DFT results

Compound  Space group  System  Theory  Remark  Substitution energy [eV]
trigonal Y6RuIn2  P31m, trigonal  Ge(In) defect, 1 in 6  MACE-MPA-0 (machine-learned potential)  -  -0.9
rhombohedral KNbO3  -  Ga(Nb) defect, 1 in 9  PET-OMat-S (machine-learned potential)  -  6.7
trigonal Pd2TlSe3  P-3m1, trigonal  Pb(Tl) defect, 1 in 6  HSE06  doubtful: it includes the strain energy of another functional's geometry  0.6
tetragonal Ca2MgAg4Al3  P-4m2, tetragonal  Mn(Mg) defect, 1 in 4  AM05  doubtful: it includes the strain energy of another functional's geometry  1.4
cubic TaPdCu4  F-43m, cubic  Pt(Pd) defect, 1 in 4  r²SCAN  -  -0.6
ZnGeAs2  P-4m2  Bi substituting for Ge, 1 in 8  PBEsol  -  0.9
TiAl  P3m1  Hf substituting for Ti (site 1 of 5), 1 in 20  r²SCAN  -  0.2
alpha-GeSe  Pnma  Te substituting for Ge, 1 in 16  rVV10  -  1.4